[r²SCAN] low-density a-InGaZnO4 (ρ = 5.53 g/cm³), In atom (bonded to 5 O; to 6 O without the defect; 2.62 Å from the defect) at an O vacancy (charge +2; the missing O was bonded to 2 In and 2 Ga; nearest metals In at 2.3 Å, Ga at 2.5 Å, In at 2.6 Å, Ga at 3.0 Å and Ga at 3.3 Å) (remark: not checked against measurements; a learned potential made the glass; without the cell's charged background, about 0.2 eV higher per unit of positive charge; with the core hole its sign may differ): initial-state In 1s binding energy relative to the average for indium in the defect-free film = 0.19 eV, ΔEB(In 1s, initial state) with respect to the same site in the defect-free cell = 0.28 eV